Calculations on FePdNi (space group Amm2) with TM yield a magnetic moment per atom of 1.31 μ_B/atom.

Calculations on PrRhNiSnSb (space group P4/nmm) with PBEsol+SOC yield a magnetic moment per atom of 0.45 μ_B/atom.

With WC, we obtain for SrVS3 (space group Cmc21) a magnetic moment per atom of 0.12 μ_B/atom.

With r2SCAN, we obtain for NiCoAl2 (space group P4/mmm) a magnetic moment per atom of 0.26 μ_B/atom.

Calculations on CrI2 (space group Cmc21) with r2SCAN yield a magnetic moment per atom of 1.33 μ_B/atom.

With r2SCAN, we obtain for NbCo4Mo (space group C2/m) a magnetic moment per atom of 0.86 μ_B/atom.

Calculations on Mn3Sn (space group P63/mmc) (+3.6% shear strain between [0001] and [1-100]) with PBEsol yield a magnetic moment per atom of 1.25 μ_B/atom.

Calculations on Ti3Cr2C2N3 (space group R3m) with PBEsol yield a magnetic moment per atom of 0.38 μ_B/atom.

With HSE03, we obtain for NbCo2Si (space group Fm-3m) a magnetic moment per atom of 0.75 μ_B/atom.

Calculations on VCu7 (space group Fm-3m) with PBEsol yield a magnetic moment per atom of 0.35 μ_B/atom.

With LDA, we obtain for Mn3Co4Si (space group I4/mmm) a magnetic moment per atom of 1.59 μ_B/atom.

With PBEsol, we obtain for Al3RhCo4Ir4 (space group P2/m) a magnetic moment per atom of 0.28 μ_B/atom.